Hf(NEt2)4 adsorbed on TiN(111), with a full layer of O in the places of the next N, coverage 0.68 × 10¹⁴ cm⁻², molecular state / r2SCAN+rVV10 (remark: not checked against measurements; an idealized termination; a bond of the surface opens) / adsorption energy, negative when adsorption is favourable: -2.07 eV
Al(CH3)Cl2 adsorbed on Al/Rh-terminated RhAl(110) / rev-vdW-DF2 (remark: this method missed its lab check; some starts fell apart, so it may be short-lived) / surface binding energy of the adsorbate, Eb (negative if bound): -1.82 eV / reaction energy to form it from solid aluminum and gaseous CH4, HCl and H2: -3.36 eV
CH3CH2OH on the (110) surface of molybdenum / r2SCAN+rVV10//rev-vdW-DF2 (remark: the same calculation in rev-vdW-DF2 missed its lab check) / surface binding energy of the adsorbate, Eb (negative if bound): -1.08 eV / ΔEf (vs. CH4(g), H2O(g), H2(g)): 0.77 eV
NH2 adsorbed on a bare AlN(10-10) slab, coverage 1.08 × 10¹⁴ cm⁻², molecular state / ωB97M-V//r2SCAN+rVV10 (remark: not checked against measurements) / adsorption energy, negative when adsorption is favourable: -2.65 eV
AlHMe2 adsorbed on amorphous SiO2 with 4.1 OH per nm², coverage 0.69 × 10¹⁴ cm⁻², molecular state / HSE06-D3//r2SCAN+rVV10 (remark: the same calculation in r2SCAN+rVV10 missed its lab check; one small patch, and a learned potential made the glass; counts from the monomer, though the vapour can be largely dimers; the surface is metastable, as it has a lower form; at best metastable, as a reacted form is lower in r2SCAN+rVV10) / adsorption energy, negative when adsorption is favourable: -1.33 eV
Si2Cl6 adsorbed on hydroxylated anatase TiO2(001), with 4.7 terminal OH per nm², coverage 0.78 per nm², intact / rev-vdW-DF2//r2SCAN+rVV10 (remark: not checked against measurements; the real surface's reconstruction is left out) / adsorption energy, negative when adsorption is favourable: -0.64 eV
GaMe3 adsorbed on bare bixbyite Y2O3(111), coverage 0.52 × 10¹⁴ cm⁻², molecular state / r2SCAN+rVV10 (remark: not checked against measurements) / adsorption energy, negative when adsorption is favourable: -2.19 eV
TiCl4 on a-Al2O3 with 7.2 F per nm², coverage 0.90 × 10¹⁴ cm⁻², molecular state / RPA@PBEsol//r2SCAN+rVV10 (remark: not checked against measurements; partly dissociated, with a bond stretched by over 18%; one small patch, and a learned potential made the glass; the surface is metastable, as it has a lower form; a bond of the surface opens) / adsorption energy, negative when adsorption is favourable: -1.34 eV
TiCl4 on Ge(111) terminated by one H atom per surface Ge atom, coverage 0.80 × 10¹⁴ cm⁻², molecular state / r2SCAN+rVV10 (remark: not checked against measurements; the gap nearly closes, so it's sensitive to the cell and method) / adsorption energy, negative when adsorption is favourable: -0.31 eV
SiF2 on the Ru/Si-terminated CsCl-type RuSi(110) surface / r2SCAN+rVV10//rev-vdW-DF2 (remark: the same calculation in rev-vdW-DF2 missed its lab check) / surface binding energy of the adsorbate, Eb (negative if bound): -2.74 eV / ΔEf (vs. HF(g), SiH4(g), H2(g)): -3.59 eV
HfCp(NMe2)3 adsorbed on bare NiAl(110), coverage 1.08 × 10¹⁴ cm⁻², molecular state / rev-vdW-DF2 (remark: the same calculation in r2SCAN+rVV10 missed its lab check) / adsorption energy, negative when adsorption is favourable: -1.08 eV
surface-bound SiH3CH2CHCH2 on silicon-terminated CoSi2(111) / RPBE//rev-vdW-DF2 (remark: the same calculation in rev-vdW-DF2 missed its lab check) / surface binding energy of the adsorbate, Eb (negative if bound): 0.24 eV / ΔEf (vs. CH4(g), SiH4(g), H2(g)): 3.61 eV
ZrCp(NMe2)3 adsorbed on bare Ru(0001), coverage 0.99 × 10¹⁴ cm⁻², molecular state / r2SCAN+rVV10 (remark: this method missed its lab check) / adsorption energy, negative when adsorption is favourable: -3.74 eV
HF adsorbed on 4H-SiC(0001), with one H on each top Si atom, coverage 1.02 per nm², intact / RPBE-D3//r2SCAN+rVV10 (remark: not checked against measurements) / adsorption energy, negative when adsorption is favourable: -0.11 eV
HfCp2Me2 adsorbed on bare RuO2(110), coverage 0.85 × 10¹⁴ cm⁻², molecular state / rev-vdW-DF2 (remark: the same calculation in r2SCAN+rVV10 missed its lab check; at best metastable, as a reacted form is lower in r2SCAN+rVV10) / adsorption energy, negative when adsorption is favourable: -1.98 eV
SiMe3Cl adsorbed on fluorinated monoclinic HfO2(001), with 7.6 bridging F per nm², coverage 0.95 × 10¹⁴ cm⁻², molecular state / HSE06-D3//r2SCAN+rVV10 (remark: not checked against measurements; one of several forms of this termination; the surface is metastable, as it has a lower form; at best metastable, as a reacted form is lower in r2SCAN+rVV10) / adsorption energy, negative when adsorption is favourable: -0.91 eV
SiMe3F adsorbed on bare Si(100), with buckled dimers (p(2×2)), coverage 0.85 × 10¹⁴ cm⁻², molecular state / rev-vdW-DF2//r2SCAN+rVV10 (remark: the same calculation in r2SCAN+rVV10 missed its lab check; at best metastable, as a reacted form is lower in r2SCAN+rVV10) / adsorption energy, negative when adsorption is favourable: -0.59 eV
ScCp3 adsorbed on Al/Sc-terminated Al3Sc(111) / optB88-vdW//rev-vdW-DF2 (remark: the same calculation in rev-vdW-DF2 missed its lab check) / surface binding energy of the adsorbate, Eb (negative if bound): -1.51 eV / formation energy relative to Sc(s), CH4(g) and H2(g): 12.99 eV
SiH2(NHtBu)2 adsorbed on amorphous Si3N4 with 4.3 NH2 and 4.3 NH per nm², coverage 0.43 × 10¹⁴ cm⁻², molecular state / r2SCAN+rVV10 (remark: not checked against measurements; one small patch, and a learned potential made the glass; the surface is metastable, as it has a lower form) / adsorption energy, negative when adsorption is favourable: -0.93 eV
CH3-precovered (4.1 nm⁻²), Al-terminated θ-CuAl2(001) with adsorbed CH4, lateral cell area: 1.46 nm² / optB88-vdW//rev-vdW-DF2 (remark: the same calculation in rev-vdW-DF2 missed its lab check on clean surfaces; the surface itself rearranges) / surface binding energy of the adsorbate, Eb (negative if bound): -0.26 eV / shift in adsorption energy vs. the clean surface (positive if weaker): -0.11 eV
AlH2F on the Al/Co-terminated (110) surface of CoAl / rev-vdW-DF2 (remark: this method missed its lab check) / surface binding energy of the adsorbate, Eb (negative if bound): -3.45 eV / formation energy relative to Al(s), HF(g) and H2(g): -3.89 eV
SiH3OC(CH3)(CHC(CH3)(O)) on the (111) surface of rhodium / optB88-vdW//rev-vdW-DF2 (remark: the same calculation in rev-vdW-DF2 missed its lab check; a lower, chelated state may have been missed; some starts fell apart, so it may be short-lived) / surface binding energy of the adsorbate, Eb (negative if bound): -1.84 eV / formation energy (gas-phase reference states: CH4, H2O, SiH4, H2): 3.16 eV
ZrF4 adsorbed on bare Cu(111), coverage 1.14 per nm², intact / rev-vdW-DF2 (remark: the same calculation in r2SCAN+rVV10 missed its lab check) / adsorption energy, negative when adsorption is favourable: -0.33 eV
MeCpH adsorbed on Si-terminated PtSi(011) (axes b < a < c), MeCpH: 1-methylcyclopentadiene / r2SCAN+rVV10//rev-vdW-DF2 (remark: the same calculation in rev-vdW-DF2 missed its lab check) / surface binding energy of the adsorbate, Eb (negative if bound): -2.57 eV / ΔEf [CH4(g)/H2(g) reference]: 4.74 eV
MeOH adsorbed on bare wurtzite ZnO(10-10), coverage 0.75 × 10¹⁴ cm⁻², molecular state / ωB97M-V//r2SCAN+rVV10 / adsorption energy, negative when adsorption is favourable: -1.39 eV
HNMe2 adsorbed on a free monolayer of MoS2, with one top S in 16 missing, coverage 0.72 × 10¹⁴ cm⁻², molecular state / RPBE-D3//r2SCAN+rVV10 (remark: not checked against measurements) / adsorption energy, negative when adsorption is favourable: -0.38 eV
adsorbed NH3 on fluorinated monoclinic-phase ZrO2(001) with a bridging F density of 7.5 nm⁻², coverage 0.93 × 10¹⁴ cm⁻², molecular state / r2SCAN+rVV10 (remark: not checked against measurements) / adsorption energy, negative when adsorption is favourable: -1.47 eV
surface-bound RuCl4 on aluminum-terminated RuAl(100) / rev-vdW-DF2 (remark: this method missed its lab check) / surface binding energy of the adsorbate, Eb (negative if bound): -6.84 eV / formation energy relative to Ru(s), HCl(g) and H2(g): -4.92 eV
SiCl(CH3)3 adsorbed on Ir(111) / r2SCAN+rVV10//rev-vdW-DF2 (remark: the same calculation in rev-vdW-DF2 missed its lab check) / surface binding energy of the adsorbate, Eb (negative if bound): -0.82 eV / formation energy (gas-phase reference states: CH4, SiH4, HCl, H2): -1.17 eV
Ni(PF3)4 adsorbed on Ni/Si-terminated NiSi(111) precovered with 2.6 Si per nm², 1.54 nm² cell / RPBE//rev-vdW-DF2 (remark: the same calculation in rev-vdW-DF2 missed its lab check on clean surfaces) / surface binding energy of the adsorbate, Eb (negative if bound): 0.28 eV / shift in adsorption energy vs. the clean surface (positive if weaker): 0.02 eV
ZrCl4 adsorption on isolated single-layer h-BN without a substrate, coverage 0.74 × 10¹⁴ cm⁻², molecular state / r2SCAN+rVV10 (remark: not checked against measurements) / adsorption energy, negative when adsorption is favourable: -0.41 eV